tetragonal ZrNiSi [P4/nmm], (001)-oriented surface, 19.0 Å film; r2SCAN meta-GGA; DOS within ~0.2 eV of E_F 0.523 states/eV per atom
AuCu2Sn4 [R-3m]; PET-OMat-S (machine-learned potential); elastic stiffness c44 23.34 GPa; Poisson's ratio (Voigt–Reuss–Hill average) 0.365; longitudinal acoustic velocity (polycrystalline average) 3.336 km s⁻¹; S-wave velocity of the polycrystalline material 1.536 km s⁻¹; elastic Debye temperature θ_D 184.0 K
orthorhombic TaCo2B4 [Immm], (001)-oriented surface, 12.4 Å film; BEEF-vdW; DOS within ~0.2 eV of E_F 0.482 states/eV per atom
tetragonal TiPd2Zn3 [P4mm], neutral vacant Ti site (VTi), 24-atom cell, from the pure elements; DFT (PBEsol); defect formation enthalpy ΔH_f 1.69 eV
Zr3N2 [R3m], neutral N vacancy (site 2 of 2), 35-atom cell, N-rich; DFT (PBEsol); defect formation enthalpy ΔH_f 3.18 eV
tetragonal Ti3Ge2 [P4/mbm]; optB86b-vdW; DOS within ~0.4 eV of E_F 0.842 states/eV per atom
tetragonal TiVN2 [P4/mmm]; GFN1-xTB (tight binding); volume per atom 8.3 Å³/atom
La3ScO6 [Amm2], F substituting for O (next to 2 Sc), 1 in 18; DSH (remark: doubtful: the k-mesh, or the interpolation on it, may be too coarse); calculated widest DOS gap near the Fermi level E_F 5.026 eV; calculated gap between the highest occupied and lowest unoccupied levels 0.888 eV
orthorhombic HoNiGe2 [Cmcm]; HSE06 hybrid DFT; DOS within ~0.2 eV of E_F 0.309 states/eV per atom; spin polarisation in the vicinity of the Fermi level 1.29 %; maximum local spin moment 4.042 μ_B
Ni6Zn2Ge, (10-10) film, about 12 Å thick (on the ordered crystal's own axes), with Pt for the outermost Ni; AM05; DOS within ~0.2 eV of E_F 0.792 states/eV per atom
TeSe2, 2D form; N12; conduction band minimum below the vacuum level 3.51 eV
tetragonal YNiBi [I-4m2], Se on the Bi site (SeBi), under +2% of biaxial strain in the (001) plane, 1 in 8; DFT (PBEsol); lattice constant a 4.609 Å; unit cell dimension c 6.281 Å; ⟨d_NN⟩ (dopant site, 4-fold coordination) 2.796 Å; ΔV_atom/V_atom -0.824 %
tetragonal Co2Ni3Cu2 [I4mm]; SOGGA; calculated bandgap energy 0.00 eV
tetragonal SrMgAu5 [I-4m2], (100)-oriented surface, 3.6 Å film; r2SCAN meta-GGA; ⟨d_NN⟩ 2.825 Å; distance between the top and bottom atomic planes of the slab 2.765 Å; closest atom–atom distance 2.688 Å
rhombohedral LaFAt2 [R3m], 2D form, 1 layer; HSE06+D3; calculated direct band gap 3.162 eV
trigonal BaMg2P2O8 [P-3]; DFT (PBEsol); wavenumber of the lowest-lying optical phonon at the Brillouin zone centre (negative if imaginary) 61.38 cm^-1
monoclinic Cd2OS [Cm], (010)-oriented surface, 9.7 Å film; r2SCAN meta-GGA; conduction band minimum below the vacuum level 4.65 eV
LiSn3BiTe5 [R3m], (11-20) surface, 8.8 Å film; HSE06 hybrid DFT; conduction band minimum below the vacuum level 3.74 eV
hexagonal Sc2GeN [P6_3/mmc]; r2SCAN meta-GGA; calculated bandgap energy 0.00 eV
tetragonal InGa2Sn [P4/nmm], neutral vacant Sn site (VSn), 32-atom cell; rMS-RPBEl (remark: doubtful); DOS within ~0.4 eV of E_F 0.505 states/eV per atom
trigonal Mn2Ga2Se5 [P-3m1]; HSE06 hybrid DFT (remark: not the ground state; doubtful); calculated bandgap energy 0.40 eV
orthorhombic KInS [Cmcm], Se on the S site (SeS), 1 in 12; r²SCAN+D3(BJ)-ATM; substitution energy 0.27 eV
Ir2In3, (0001) film, about 11 Å thick, with Cd for the outermost In; DFT (PBEsol); ⟨d_NN⟩ 2.692 Å; thickness excluding van der Waals radii 9.395 Å; nearest-neighbor distance between a substituted site and the rest of the film 2.773 Å
ZrF4 (zirconium fluoride), 2D form; HSEsol; calculated widest DOS gap near the Fermi level E_F 7.905 eV; calculated gap between the highest occupied and lowest unoccupied levels 7.905 eV